DFT-r2SCAN run on K2Ni12As7 (potassium nickel arsenide) (P-6), r2SCAN lattice parameters and atomic positions finished: ballistic conductance per area (across the (0001) plane) = 0.564 ×10¹⁵ S/m², ballistic conductance per area (across the (10-10) plane) = 0.241 ×10¹⁵ S/m², ballistic conductance per area (across the (11-20) plane) = 0.240 ×10¹⁵ S/m², ballistic conductance per area (across the (10-11) plane) = 0.520 ×10¹⁵ S/m²
DFT-r2SCAN run on sinoite (disilicon dinitride oxide), defect pair of the hydrogen interstitial and nitrogen on the oxygen site (H_{i}–N_{O}), defect charge of 0 finished: Bader charge of Si (mean over 2 atoms 3.5 Å from the defect's centre) = 3.13 e, Bader charge of N (mean over 2 atoms 3.6 Å from the defect's centre) = -2.31 e, Bader charge of Si (mean over 2 atoms 3.8 Å from the defect's centre) = 3.13 e
r²SCAN with semicore states run on amorphous In-Zn oxide (In:Zn = 1:3), O atom (bonded to 2 In and 1 Zn at 2.08 to 2.14 Å), defect-free, quenched sample 4 (remark: such values missed their lab check; a learned potential made the glass) finished: quadrupole coupling C_Q of ¹⁷O = 4.21 MHz
r²SCAN + a Boltzmann size-effect model run on HfCo2Si2 (hafnium cobalt silicide) (I4/mmm), J ∥ [1-10] on (110), single crystal, Fuchs-Sondheimer-type diffuse surfaces with p = 0 (remark: not checked against measurements; its bulk resistivity comes from a calculation that missed its lab check) finished: thin-film resistivity at 295 K (5 nm thick) = 29.4 μΩ cm, thin-film resistivity at 295 K (10 nm thick) = 24.0 μΩ cm, thin-film resistivity at 295 K (20 nm thick) = 20.8 μΩ cm
rev-vdW-DF2 run on RuO(OH)/Ru(10-11) (remark: this method missed its lab check) finished: formation energy (against Ru(s), H2O(g) and H2(g)) = -0.55 eV
PBE0-D3(BJ)//ωB97X-D3(BJ) run on gaseous AlF(NH2)2, name: diamidofluoroaluminium (remark: not checked against measurements; the ion is at best metastable) finished: adiabatic electron affinity = -0.08 eV, anion vertical detachment energy = 0.78 eV
a collision-limit estimate on ωB97M(2)//PBE0-D3(BJ) run on gas-phase reaction SnF3(OH) → SnF3 + OH (remark: not checked against measurements) finished: log10 of an upper bound on the high-pressure rate constant in s⁻¹ (200 °C) = -22.7, log10 of an upper bound on the high-pressure rate constant in s⁻¹ (300 °C) = -15.7, log10 of an upper bound on the high-pressure rate constant in s⁻¹ (400 °C) = -10.8
optB88-vdW//rev-vdW-DF2 run on AlF2I on the mixed aluminum/cobalt-terminated CoAl (110) surface (remark: the same calculation in rev-vdW-DF2 missed its lab check; a pose with a barely broken bond is lower; some starts fell apart, so it may be short-lived) finished: adsorption energy (negative if bound) = -1.99 eV, formation energy (against Al(s), HF(g), HI(g) and H2(g)) = -5.67 eV
PBEsol (partly with r²SCAN force constants) + T-matrix and Boltzmann transport run on aluminum nitride (AlN), chromium atom occupying an aluminum lattice site (Cr_{Al}), q = +1, S = 2/2, n_def = 1×10²⁰ cm⁻³, without phonon–carrier scattering, orientational average (remark: the same calculation in r2SCAN missed its lab check on dopants that give free carriers; the defect's scattering is probably a little low; leaves out scattering by the defect's spin or reorientation) finished: reduction of the lattice thermal conductivity at 300 K = 40 %, added thermal resistivity at 300 K = 2.1 m K/kW
optB88-vdW//rev-vdW-DF2 run on the reaction SiHOC(CH3)(CHC(CH3)(O))* → SiOC(CH3)(CHC(CH3)(O))* + H* on Ir(111) (remark: the same calculation in rev-vdW-DF2 missed its lab check) finished: activation barrier from the adsorbed reactant = 0.42 eV
HSE06 on r²SCAN geometries run on amorphous InGaZnO4, Ga atom (bonded to 4 O; 3.85 Å from the defect) at an O vacancy (charge 0; the missing O was bonded to 3 In and 1 Zn; nearest metals In at 1.5 Å, In at 2.0 Å, In at 2.4 Å, Zn at 2.5 Å and Zn at 3.1 Å) (remark: such values missed their lab check; a learned potential made the glass) finished: quadrupole coupling C_Q of ⁷¹Ga = -11.2 MHz
PBEsol on HSE06 geometries run on magnesium oxide (MgO), magnesium vacancy (V_{Mg}), charge +1, spin 3/2, about C2v symmetry, nucleus: Mg with 6 O at 2.06 to 2.13 Å, 2.12 Å from the atom with the most spin, mean of 2 alike (remark: HSE06, which gave the structure, may spread the hole too far; the isotropic part lacks core polarization) finished: isotropic ²⁵Mg hyperfine coupling a = 1.23 MHz, axial ²⁵Mg hyperfine coupling b (A∥ = a + 2b) = 0.07 MHz
DFT (LDA) run on parallel two-layer stack with InSe (AbbA sites) below and CdBr2 (CaB sites) above, sites labeled bottom to top, uppercase for anions and lowercase for cations, strained to the same lattice parameter (remark: not checked against measurements) finished: energy relative to AbbA BcA stacking = 0.63 meV per unit cell, interlayer spacing between the facing atomic planes = 2.971 Å, electrostatic potential step (vacuum above minus below) = 103.5 mV, interlayer shear mode of rigid layers = 13.8 cm-1, interlayer breathing mode of rigid layers = 24.8 cm-1
rev-vdW-DF2 run on bare TiN(100), ordered monolayer of the carboxylic acid C5H10O2 (R-COOH → RCOO* + ½ H2, R = butyl), 3.74 molecules per nm², 1 per cell finished: number of gauche bonds in the tails = 0 per cell, mean number of bonds to the surface = 2 per molecule, mean bond length from the molecule's O to the surface's Ti = 2.08 Å
RPBE//rev-vdW-DF2 run on reaction Al(N(CH3)2)(EtCp)* → Al(EtCp)* + N(CH3)2* on Al-terminated RuAl(100) (remark: this method puts whole depositions too far uphill) finished: reaction energy (each species adsorbed separately) = 0.57 eV
rev-vdW-DF2 run on hydroxylated monoclinic HfO2(-111) slab carrying 2.3 bridging and 2.3 terminal OH groups per square nanometer, band of the antisymmetric Hf-O stretch of O bonded to three Hf (mixed with the skeletal bend at Hf bonded to seven O; one mode per cell) at the reacting site after the step O-H* + HfI4 → O-HfI3* + HI, cell area 1.3 nm² (remark: not checked against measurements; the product may have lower forms) finished: infrared intensity (per cell, field normal to the surface) = 120 km/mol
DFT (LDA) run on polar orthorhombic (Pca21) Hf0.5Zr0.5O2 with V on 12.5% of the cation sites and compensating vacancies on 3.12% of the cation sites, stress-free, one quasi-random Zr14Hf13V4O64 cell, single domain, axis 1 the long one and 3 along the polarization as counted from fluorite (remark: not checked against measurements; uncertain, as one strain is very soft) finished: piezoelectric constant d33 = -3.1 pm/V, piezoelectric constant d31 = -10.9 pm/V, piezoelectric constant d32 = -6.6 pm/V, piezoelectric constant d15 = -8.9 pm/V, piezoelectric constant d24 = 0.7 pm/V
r²SCAN+rVV10 run on O_ad on free-standing ML GaS (remark: the same atoms are lower as another defect; not checked against measurements) finished: formation energy when neutral (from O2 gas) = -0.16 eV
PBEsol ΔSCF on r²SCAN geometries run on monoclinic zirconia, ruthenium atom occupying a zirconium lattice site (Ru_{Zr}), charge -2, atom: O with 3 Zr at 2.07 to 2.13 Å, 2.9 Å from the defect (remark: such values missed their lab check) finished: core-level O 1s binding-energy shift (relative to the same site in the perfect crystal) = -0.96 eV, core-level O 1s binding-energy shift (relative to the mean over O's sites in the perfect crystal) = -0.74 eV
r²SCAN+rVV10 run on pseudomorphic Ta on W(100), 1 monolayer (remark: the slab's magnetism may be an artefact) finished: work function = 4.26 eV, shortest distance from the first layer to substrate W = 2.71 Å, Bader charge per atom of the first layer = 0.35 e, magnitude of the top layer's Hirshfeld spin moment per atom = 0.05 μB, top layer's d-band centre relative to the Fermi level = 0.68 eV
B3LYP-D4/C-PCM with 12 explicit outer waters run on aqueous [VF3(OH)(H2O)2], octahedral, doublet (remark: a species often fell apart among outer waters) finished: mean bond length from V to F = 1.809 Å, mean bond length from V to hydroxide = 1.810 Å, mean bond length from V to water = 2.131 Å, number of hydrogen bonds donated to the outer waters = 5, number of hydrogen bonds accepted from the outer waters = 3
transition-state theory on optB88-vdW//r²SCAN+rVV10 run on amorphous Al2O3 with 7.2 OH per nm², reaction [C2H3O2]* + MoCl5 → Cl* + [C2H3O2]MoCl4* at a full inhibitor layer of acetic acid (bound by AcOH + OH* → C2H3O2* + H2O; 5.4 per nm²), 1.11 nm² cell, gas at 10 Pa (remark: not checked against measurements; an unconfirmed saddle; one patch of a glass that a learned potential made; other bonds change too; the product can fall back, so it assumes a further step that takes 1 s; the reference layer relaxed to a lower form; the slab has a lower form; with estimated vibrations) finished: log10 of the net rate per site in s⁻¹, ignoring competing reactions (250 °C) = -13.8, log10 of the net rate per site in s⁻¹, ignoring competing reactions (400 °C) = -14.2, log10 of the net rate per site in s⁻¹, ignoring competing reactions (550 °C) = -14.4
ωB97M-V//r²SCAN+rVV10 run on F2 adsorbed on Si0.5Ge0.5(100)-(2×1), with one H on each dimer atom, coverage 0.82 per nm², reacted: split into 2 × F (on Si), 1 F-F bond opened (remark: not checked against measurements; one random arrangement of the alloy) finished: reactive adsorption energy from the gas (negative if exothermic) = -8.28 eV
r²SCAN+rVV10 run on B2H6/β-Ga2O3(010) adsorption system, bare surface, coverage 0.73 per nm², reacted: split into B2H5 (on O) and H (on Ga), 1 B-H bond opened (remark: not checked against measurements; the surface is metastable, as it has a lower form; other products may be lower) finished: reactive adsorption energy from the gas (negative if exothermic) = -2.62 eV